With r2SCAN meta-GGA, we obtain for C2HfTa (10-14) (space group R-3m) a r2SCAN energy change on adsorption of H2 without dissociation of -0.18 eV.
Calculations on Er6I10Ir (010) (space group P-1) with r2SCAN meta-GGA yield a r2SCAN energy change on adsorption of H2 without dissociation of -0.14 eV.
Calculations on the (01-15) surface of MnRh2GaAl3 (space group R3m) with r2SCAN meta-GGA yield a r2SCAN energy change on adsorption of H2 without dissociation of -0.45 eV.
Calculations on BaLaNO3Si (101) (space group Pnma) with r2SCAN meta-GGA yield a r2SCAN energy change on adsorption of H2 without dissociation of -0.11 eV.